Compound  Case  Method  Remark  Activation energy from the adsorbed state [eV]  Energy of the TS referenced to the separated reactants [eV]  Backward barrier from the adsorbed product state [eV]  Effective barrier including desorption, defined as the largest rise from any state to a later state [eV]
crystalline SiO2 in the α-cristobalite form, (101) face, with 4.9 F atoms/nm²  ligand transfer F* + SiF2Cl2 → Cl* + SiF3Cl, which hands Cl to a top Si atom (originally bonded to 3 O and 1 F), 1.63 nm² cell  rev-vdW-DF2//r2SCAN+rVV10  r2SCAN+rVV10 missed its lab check on barriers  1.92  1.64  1.81  1.92